Simulation summary

We ran PBE+D3(BJ) on a sheet of TiSSe [P3m1] (1 layer) and found that its average nearest-neighbor distance is 2.454 Å, its z_max − z_min of the atomic positions is 2.992 Å and its cell length a is 3.426 Å.
We ran GGA-PBE on RuCo [P-3m1, no. 164] and found that its cell length a is 2.656 Å, its c-axis lattice parameter is 8.182 Å, its mass density is 10.63 g/cc, its average nearest-neighbor distance is 2.514 Å and its minimum distance between any two atoms is 2.454 Å.
We ran GGA-PBE on Si10C8SnGe [P1] and found that its mean atomic volume is 12.9 A^3/atom.
We ran GGA-PBEsol on the (100) facet of LiBeAs [P4/nmm, no. 129] (11.2 Å film) and found that its average nearest-neighbor distance is 2.375 Å, its film thickness (nucleus to nucleus) is 9.438 Å and its minimum distance between any two atoms is 2.181 Å.
We ran PET-OMat-S (machine-learned potential) on the (110) surface of L10 NiCu [P4/mmm] (6.9 Å film) and found that its surface energy σ is 2.03 J/m^2.
We ran GGA-PBEsol on TaNbWP3 [Amm2, no. 38] and found that its mean atomic volume is 15.1 A^3/atom.
When Ba4Al2TaNbO12 [I4/mmm, no. 139] is calculated with MACE-MPA-0 (machine-learned potential), the K0 is 146 GPa.
When the (11-20) facet of hcp rhodium (9.5 Å film) is calculated with GGA-PBEsol, the average DOS within approximately ±0.2 eV of the Fermi level is 1.916 states/eV per atom.
We ran MS2 on the (001) facet of Ga2Al2GeO8 [C2/m, no. 12] (15.2 Å film) and found that its ionization potential (IP) is 6.93 eV.
We ran PET-OMAD-S (machine-learned potential) on the (10-10) surface of HfTi2N3 [P-3m1] (8.0 Å film) and found that its surface energy σ is 2.94 J/m^2.
We ran PET-OMat-S (machine-learned potential) on a neutral Ga vacancy defect (Vac_Ga) (next to 4 P) in Ga3P2As [I-4m2, no. 119] (30-atom cell, from the pure elements) and found that its energy of formation is 4.04 eV.
We ran GGA-PBE on the (110) facet of orthorhombic tridymite (silica) [C222_1, no. 20] (4.4 Å film) and found that its ionization potential (IP) is 8.32 eV. In experiments on SiO2 (amorphous), the ionisation energy is 9.4 eV.
When the (0001) surface of CrSi2 [P6422] (12.6 Å film) is calculated with GGA-PBEsol (remark: doubtful), the surface energy σ is 2.16 J/m^2.
We ran LDA on cesium magnesium chloride [P6_3/mmc, no. 194] (remark: doubtful: it includes the strain energy of another functional's geometry) and found that its E_form is -2.15 eV per atom.
We ran r²SCAN on Zr2AsP3S12 [Pm, no. 6] and found that its static k value is 9.3.
When Cs4SnTe2S2 [Cmm2, no. 35] is calculated with PET-OMAD-S (machine-learned potential) (remark: doubtful: the cell and its end members may not have kept one structure), the energy relative to the composition-weighted average of Cs4SnS4 and Cs4SnTe4 in their P-43m forms is 19.87 meV/atom.